Calculated properties

We ran r²SCAN ΔSCF on r²SCAN+rVV10 geometries on a surface Ga atom (bonded to 3 O, and to N of the adsorbate; 1.0 Å below the adsorbate-free surface's top heavy atom) beside reacted Ta(NMe2)5 (turned into C10H31N5Ta (with H from the slab, on Ga and O)) on amorphous InGaZnO4 surface at a coverage of 6.9 OH per nm² (coverage = 0.86/nm2) (remark: its lab check passed, but had no case like this; one small patch, and a learned potential made the glass; the surface is metastable, as it has a lower form; other products may be lower) and found that its Ga 2p3/2 core-level shift with respect to the substrate line is 0.32 eV, its Ga 2p3/2 core-level shift excluding final-state screening, relative to the same line of the substrate is 0.20 eV and its final-state term of ΔE_B(Ga 2p3/2) relative to the substrate peak is 0.12 eV.